## B segregant at the N-terminated Ir(111)/WC-type TaN(0001) coincidence interface, substituting on the most open Ir site, one solute atom per 1.02 nm², matched at 16:13 surface cells, rotated by 13.9°, TaN strained by 2.7% and 2.7%
r²SCAN results
remark: not checked against measurements; an idealized interface, with no sites tried inside the TaN; the solute relaxes over 1 Å off that site
E_seg vs. interstitial solute in bulk Ir (E_seg < 0: segregation favored): -1.89 eV